Computed values

Rb3TlO3 (C2/m) / r2SCAN / convex hull distance ΔE$_{hull}$ 9 meV/atom / cohesive energy E$_c$ 3.03 eV per atom / volumetric mass density 5.31 g cm⁻³ / formation enthalpy with spin-orbit coupling -1.193 eV per atom